1. I41/a CaWO4(112) on P63mc CdS(11-20): r2SCAN+rVV10 with HSE06 band edges valence band lineup (CaWO₄ measured from CdS) -2.02 eV, conduction band lineup (CaWO₄ measured from CdS) 1.37 eV
2. P6₃mc CdSe(112̄0)/P4₂/mnm MgSb₂O₆(001) heterojunction: r2SCAN+rVV10 with HSE06 band edges valence band lineup (CdSe measured from MgSb₂O₆) 1.71 eV, conduction band lineup (CdSe measured from MgSb₂O₆) -0.105 eV
3. Fm-3m CaSe(100) on P-4m2 AlInP2(100) [zincblende (110)]: r2SCAN+rVV10 with HSE06 band edges valence band lineup (CaSe measured from AlInP₂) -0.215 eV, conduction band lineup (CaSe measured from AlInP₂) 0.445 eV
4. P4mm PbTiO₃(100)/I4mm Pb₂ZrTiO₆(110) [perovskite (100)] heterojunction: r2SCAN+rVV10 with HSE06 band edges valence band lineup (PbTiO₃ measured from Pb₂ZrTiO₆) 0.0933 eV
5. Fm3̄m SrF₂(111)/R3̄m Cs₂O(0001) heterojunction: r2SCAN+rVV10 with HSE06 band edges valence band lineup (SrF₂ measured from Cs₂O) -6.78 eV, conduction band lineup (SrF₂ measured from Cs₂O) 0.0203 eV
6. F4̄3m CdTe(110)/Fm3̄m BaSe(100) heterojunction, lattice match 2: r2SCAN+rVV10 with HSE06 band edges valence band lineup (CdTe measured from BaSe) 0.268 eV, conduction band lineup (CdTe measured from BaSe) -1.11 eV
7. Fm3̄m NaCl(100)/P4/nmm Ba₂OTe(001) heterojunction: r2SCAN+rVV10 with HSE06 band edges valence band lineup (NaCl measured from Ba₂OTe) -3.30 eV, conduction band lineup (NaCl measured from Ba₂OTe) 0.967 eV
8. Pnma LaInO3(100) on I4mm BaSrTi2O6(100) [perovskite (110)]: r2SCAN+rVV10 with HSE06 band edges valence band lineup (LaInO₃ measured from BaSrTi₂O₆) -0.243 eV, conduction band lineup (LaInO₃ measured from BaSrTi₂O₆) 0.802 eV
9. P3̄m1 La₂O₃(0001)/Pnma SrGd₂O₄(100) heterojunction, lattice match 2: r2SCAN+rVV10 with HSE06 band edges (remark: 4f levels left out) valence band lineup (La₂O₃ measured from SrGd₂O₄) -0.0634 eV, conduction band lineup (La₂O₃ measured from SrGd₂O₄) 0.123 eV
10. R3̄m Cs₂O(101̄4)/Fm3̄m LiH(100) heterojunction, lattice match 2: r2SCAN+rVV10 with HSE06 band edges valence band lineup (Cs₂O measured from LiH) 0.653 eV, conduction band lineup (Cs₂O measured from LiH) -1.04 eV
11. F4̄3m ZnSe(110)/Pna2₁ CdP₂(100) heterojunction, lattice match 2: r2SCAN+rVV10 with HSE06 band edges valence band lineup (ZnSe measured from CdP₂) -0.893 eV, conduction band lineup (ZnSe measured from CdP₂) -0.668 eV
12. Fd3̄m ZnAl₂O₄(110)/F4̄3m CdTe(110) heterojunction: r2SCAN+rVV10 with HSE06 band edges valence band lineup (ZnAl₂O₄ measured from CdTe) -2.45 eV, conduction band lineup (ZnAl₂O₄ measured from CdTe) 2.30 eV
13. R-3m BaSiF6(10-10) on Fm-3m PbSe(100): r2SCAN+rVV10 with HSE06 band edges valence band lineup (BaSiF₆ measured from PbSe) -5.93 eV, conduction band lineup (BaSiF₆ measured from PbSe) 4.07 eV
14. P6₃mc InN(112̄0)/Amm2 BaTiO₃(010) heterojunction: r2SCAN+rVV10 with HSE06 band edges valence band lineup (InN measured from BaTiO₃) 1.68 eV, conduction band lineup (InN measured from BaTiO₃) -1.15 eV
15. Fm3̄m NaBr(100)/I4̄2d MgSiAs₂(110) heterojunction, lattice match 3: r2SCAN+rVV10 with HSE06 band edges valence band lineup (NaBr measured from MgSiAs₂) -2.33 eV, conduction band lineup (NaBr measured from MgSiAs₂) 1.25 eV
16. P21/c TaON(100) on P2/c ScTaO4(010): r2SCAN+rVV10 with HSE06 band edges valence band lineup (TaON measured from ScTaO₄) 1.72 eV, conduction band lineup (TaON measured from ScTaO₄) -0.991 eV
17. P4₂/mnm TiO₂(100)/Pa3̄ MgSe₂(100) heterojunction: r2SCAN+rVV10 with HSE06 band edges valence band lineup (TiO₂ measured from MgSe₂) -2.34 eV, conduction band lineup (TiO₂ measured from MgSe₂) -1.63 eV
18. Fm-3m LiBr(110) on Fd-3m Si(110), fit 3: r2SCAN+rVV10 with HSE06 band edges valence band lineup (LiBr measured from Si) -3.10 eV, conduction band lineup (LiBr measured from Si) 1.91 eV
19. Pmn2₁ Te₂SO₇(010)/I4̄3m Ca₄Al₆O₁₃(100) heterojunction: r2SCAN+rVV10 with HSE06 band edges valence band lineup (Te₂SO₇ measured from Ca₄Al₆O₁₃) -2.99 eV, conduction band lineup (Te₂SO₇ measured from Ca₄Al₆O₁₃) -3.76 eV
20. Fm3̄m LiF(100)/P6₃/mmc MoS₂(0001) heterojunction: r2SCAN+rVV10 with HSE06 band edges valence band lineup (LiF measured from MoS₂) -3.68 eV, conduction band lineup (LiF measured from MoS₂) 6.72 eV
21. Fm3̄m NaCl(100)/P6₃mc InN(101̄0) heterojunction: r2SCAN+rVV10 with HSE06 band edges valence band lineup (NaCl measured from InN) -2.54 eV, conduction band lineup (NaCl measured from InN) 3.46 eV
22. P4₂/nmc ZrO₂(001)/Fm3̄m GeTe(110) heterojunction, lattice match 3: r2SCAN+rVV10 with HSE06 band edges valence band lineup (ZrO₂ measured from GeTe) -4.41 eV, conduction band lineup (ZrO₂ measured from GeTe) 1.01 eV
23. P42/mnm MgF2(100) on Pmn21 Te2SO7(010): r2SCAN+rVV10 with HSE06 band edges valence band lineup (MgF₂ measured from Te₂SO₇) -1.65 eV, conduction band lineup (MgF₂ measured from Te₂SO₇) 3.16 eV
24. P4/nmm SnO(001)/Fm3̄m MnS(100) heterojunction: r2SCAN+rVV10 with HSE06 band edges valence band lineup (SnO measured from MnS) 0.342 eV, conduction band lineup (SnO measured from MnS) -2.24 eV